| Formula | Space group | Functional | Remark | Result |
|---|---|---|---|---|
| Ca2F2Li2SeTe | P4mm, No. 99 | DFT (PBEsol) | without LO-TO splitting | top zone-centre optical mode 429 cm-1 |
| RuTa3 | P4/mmm, No. 123 | revTPSS | - | theoretical Eg 0.0 eV |